1. clean c-TaN(100) with a distorted structure, surface Ta atom (bonded to H and 5 N; 0.5 Å below the adsorbate-free surface's top heavy atom) beside reacted SiHMe3 (split into C3H9Si (on N) and H (on Ta)), coverage 0.65 per nm²: r²SCAN on r²SCAN+rVV10 geometries (remark: the thin slab distorts; the surface is metastable, as it has a lower form; other products may be lower) Bader charge of Ta (ground state) 1.79 e, Bader charge of Ta (with the core hole, counting its charge) 1.23 e
2. gas-phase reaction NbCl4(OSiMe3) → NbCl4 + OSiMe3: PBE0-D3(BJ) Nb-O distance to the leaving ligand in the reactant 1.795 Å, total Wiberg-Mayer bond order to the leaving ligand 1.26, relaxed force constant of the bond that breaks 491 N/m, Bader charge on the leaving ligand in the reactant -0.39 e, electronic dissociation energy to unrelaxed fragments 525 kJ/mol
3. Rh(acac)(CO)2 adsorbed on Si-terminated MnP-type RhSi(011) (axes b < a < c), acac: acetylacetonate: r²SCAN+rVV10//rev-vdW-DF2 (remark: the same calculation in rev-vdW-DF2 missed its lab check) adsorption energy (negative if bound) -3.29 eV, formation energy (against Rh(s), CH4(g), H2O(g) and H2(g)) 7.69 eV
4. aqueous [Fe(CN)4(H2O)2]⁻, octahedral, doublet, ligand bound by 4 C; ligand, in any protonation state: cyanide: ωB97M-V/SMD//B3LYP-D4 with no outer waters lowest Wiberg bond order from Fe to the ligand's C 0.47, highest Wiberg bond order from Fe to the ligand's C 0.63, Wiberg bond order from Fe to water 0.22